{"formula": "amorphous InGaZnO_x (In/Ga/Zn molar ratio 2/1/2)", "case": "In atom (bonded to 6 O; 3.95 Å from the defect) at two interstitial H from a split H2 (charge 0; as one H on metal and a hydroxyl; the metals nearest to either H are Zn at 1.6 Å, In at 2.7 Å, In at 2.8 Å, Zn at 2.8 Å and In at 3.1 Å)", "xc": "LAK on r2SCAN geometries", "remark": "such values missed their lab check, which had only other elements; a learned potential made the glass", "nuclear quadrupole interaction constant C_Q(¹¹⁵In) [MHz]": 167}
{"formula": "V_As + 2F defect close to the interface of Al2O3 on In0.5Ga0.5As(001) with cation termination", "case": "2.0 Å inside In0.5Ga0.5As from interface 1, the cation-terminated top In0.5Ga0.5As (001) surface capped by Al2O3", "xc": "r2SCAN", "remark": "one site in one model; a metastable level in HSE06; the same calculation in HSE06 missed its lab check", "0/-1 CTL relative to the In0.5Ga0.5As VBM [eV]": 0.16}
{"formula": "Mg in place of one N atom 0.8 Å below the N-terminated ε-TaN(10-11) surface", "case": "Mg relaxes off the site", "xc": "rev-vdW-DF2", "Mg height above the topmost atoms of the clean surface [Å]": 1.03, "off-site displacement of Mg [Å]": 2.01, "closest magnesium–nitrogen contact distance [Å]": 2.13, "closest magnesium–tantalum contact distance [Å]": 2.91, "atoms-in-molecules (AIM) charge of magnesium [e]": 1.07, "largest shift in a host atom's position [Å]": 0.15}
{"formula": "monoclinic zirconium dioxide", "sg": "P2_1/c", "case": "La_{Zr}-F_{O} complex, charge +1, spin 1/2, on the O site with 3 Zr at a mean 2.09 Å, about C1 symmetry, nucleus: La with 6 O at 2.29 to 2.44 Å and 1 F at 2.32 Å, part of the defect, 2.36 Å from the atom with the most spin", "xc": "DD-PBE0 on HSE06 geometries", "remark": "a lower, rearranged state exists; the isotropic part lacks core polarization", "¹³⁹La isotropic hyperfine coupling constant [MHz]": 114, "anisotropic HF constant b of ¹³⁹La (defined by A∥ = a + 2b) [MHz]": 39.5}
{"formula": "hydroxylated α-cristobalite SiO2(101) (single silanols, 4.9 OH/nm²)", "case": "band of the rock of CH3 bonded to N (the 3rd highest in wavenumber of 4 such; 5 modes per cell) at the reacting site after the step O-SiMe3* + SiH(NMe2)3 → O-SiH(NMe2)2* + SiMe3(NMe2) (earlier: SiMe3(NMe2) binds at O-H and loses NMe2 as HNMe2), 1.6 nm² surface cell", "xc": "rev-vdW-DF2", "remark": "not checked against measurements; the product may have lower forms", "IR intensity per cell with the field normal to the surface [km/mol]": 120}
{"formula": "gas-phase ligand exchange Zn(C2H5)2 + Al(N(CH3)2)3 → Zn(N(CH3)2)(C2H5) + Al(N(CH3)2)2(C2H5)", "xc": "ωB97X-D3(BJ)", "distance between the newly bonded Zn and N atoms in the first product [Å]": 1.82, "BO_Mayer(Zn–N) of the new bond in product 1": 0.98, "Hirshfeld charge q(Zn) in the first product [e]": 0.50, "interatomic distance R(Al-C) of the newly created bond in the second product [Å]": 1.96, "Mayer bond order of the new Al-C bond in the second product": 1.06, "Hirshfeld partial charge q(Al) in the second product [e]": 0.56}
{"formula": "hydroxylated β-Ga2O3 substrate, (010) face, OH site density 5.8 nm^-2 (terminal) and 5.8 nm^-2 (bridging)", "case": "reaction O-H* + Ti(OiPr)4 → O-Ti(OiPr)3* + iPrOH (first ligand exchange), 1.37 nm² supercell", "xc": "RPBE//r2SCAN+rVV10", "remark": "r2SCAN+rVV10 missed its lab check on barriers; the path ends above the lowest product, and the step's own rise may be far lower", "energetic span δE, max(Ej − Ei) with state j after state i, desorption included [eV]": 1.49}
{"formula": "a-InGaZnO4 cooled at a rate of 3 × 10¹² K/s", "case": "Ga atom (with a share of the trapped electrons; neighbours O at 1.88, 1.89 and 1.92 Å; nearest metal Ga at 2.60 Å; 1.68 Å from the defect) at an O vacancy with one H 3.7 Å away (charge -1; as H on metal; the missing O was bonded to 1 In, 1 Ga and 2 Zn; the metals nearest to the vacant site are Ga at 1.2 Å, Ga at 1.7 Å, Ga at 2.8 Å, Zn at 3.0 Å and In at 3.3 Å)", "xc": "HSE06 ΔSCF on r2SCAN geometries", "remark": "not checked against measurements; a learned potential made the glass; it may ionize in a larger cell; metals trap two of the electrons, and in HSE06 such forms are almost never as stable as charge +1; without the cell's charged background, about 0.2 eV higher per unit of positive charge", "gallium 2p core-level binding energy minus its mean value in the film without defects [eV]": -1.01}